Calculated properties

r2SCAN predicts that Sr9Ge3N2 [P-3m1] has a ρλ along the worst axis of 50.4 ×10⁻¹⁶ Ω m² and a current spin polarisation P of -11 %.

r2SCAN predicts that FeZn3 [Pm-3m] has a Drude plasma energy ħΩ_p of 6.97 eV, an rms band velocity at the Fermi level of 8.33 ×10⁵ m/s, a ρ_0 × λ of 10.7 ×10⁻¹⁶ Ω m² and a current spin polarisation P of 78 %.

r2SCAN gives tetragonal B2Nb5P [#140] a real part of the dielectric function at 633 nm of 3.2 and an absorptive part ε_2 of the complex permittivity for 633 nm light of 23.

r2SCAN predicts that Sr3TcH7 [P63/mmc] has an electron band mass of 0.95 m0.

r2SCAN predicts that WPt2 [Cmcm] has a real part of the dielectric function at 633 nm of 19 and an absorptive part ε_2 of the complex permittivity for 633 nm light of 28.

r2SCAN gives orthorhombic Ag4Mg4Sr3 [#71] a shear modulus of elasticity of 15.9 GPa, a tensile modulus of 41.9 GPa, a Poisson's ratio of 0.32, a mass density of 4.52 g/cm3, a hydrostatic bulk modulus of 37.9 GPa and a universal anisotropic index of 1.2.

r²SCAN shifted to the HSE06 gap gives monoclinic CsF8Hg2Tl [#10] an energy at which direct absorption first reaches 1 per micrometre of 4.27 eV, a calculated absorption onset relative to the band gap of 0.70 eV, an energy at which direct absorption first reaches 10 per micrometre of 5.16 eV, a direct-transition absorption coefficient α(589 nm) of 0.00 per μm and a limiting efficiency of a 0.5-micrometre-thick solar cell based on the direct absorption spectrum of 0.0 %.

r2SCAN gives KNiUS3 [Cmcm] a centre of gravity of the occupied U 5f states with respect to the Fermi energy of -1.01 eV, a number of electrons in occupied 3p states per S atom of 4.6 and a centre of gravity of the occupied S 3p states with respect to the Fermi energy of -3.70 eV.

r²SCAN+rVV10 predicts that orthorhombic Ba2CuPaS5 [#36] has an n-type DOS effective mass of 17 m0, a N_c at 300 K of 1.8e+21 per cm³, a splitting between the lowest and second-lowest conduction bands of 0.00 eV, an effective hole mass of 1.4 m0, an effective hole mass for density of states calculations of 2.4 m0 and a 300 K effective density of valence-band states N_V of 9.4e+19 per cm³.

r²SCAN+rVV10 gives tetragonal Br2Cl2GeK2 [#139] a zz component of the Cl electric-field-gradient tensor in its principal axis system of 12.1 ×10²¹ V/m², a chlorine electric field gradient (EFG) asymmetry parameter of 0.17, a modulus of the chlorine nuclear quadrupole coupling e²Qq/h of 23.9 MHz and a highest-frequency Cl NQR line of 12.0 MHz.

r²SCAN+U gives Sr2YCr3O8 [P4/mmm] a magnetisation μ_0M of 0.23 T and a spin polarization at E_F of -61 %.

r2SCAN gives tetragonal Ga2IrPt [#123] a Drude plasma energy ħΩ_p of 6.50 eV, an rms band velocity at the Fermi level of 9.72 ×10⁵ m/s, a ρ_0 × λ of 12.0 ×10⁻¹⁶ Ω m², a minimum unscreened plasma frequency of 5.49 eV, a ħω_p (max) of 8.15 eV and a ρλ along the most favorable axis of 8.27 ×10⁻¹⁶ Ω m².

r2SCAN predicts that HoAgSn [P63mc] has a PDOS(E_F) of holmium 5d orbitals per eV per atom of Ho of 0.23, a PDOS(E_F) of silver 4d orbitals per eV per atom of Ag of 0.025, a PDOS(E_F) of tin 5s orbitals per eV per atom of Sn of 0.003 and a PDOS(E_F) of tin 5p orbitals per eV per atom of Sn of 0.076.

r²SCAN+U gives CaLaMnFeO6 [Pc] an average Bader volume of Ca of 11.5 Å^3, an average Bader volume of La of 16.9 Å^3, an average Bader volume of Mn of 6.6 Å^3, an average Bader volume of Fe of 7.1 Å^3 and an average Bader volume of O of 11.8 Å^3.

r²SCAN+U predicts that monoclinic Ca2FeO6Pt [#14] has a nearest-neighbour bond length d(Fe–O) of 1.98 Å, a nearest-neighbour bond length d(Pt–O) of 1.98 Å and a nearest-neighbour bond length d(Ca–O) of 2.31 Å.

r2SCAN gives rhombohedral CaCu9In2 [#166] a zz component of the Ca electric-field-gradient tensor in its principal axis system of 0.94 ×10²¹ V/m², a calcium electric field gradient (EFG) asymmetry parameter of 0.00, a modulus of the calcium nuclear quadrupole coupling e²Qq/h of 0.927 MHz and a highest-frequency Ca NQR line of 0.199 MHz.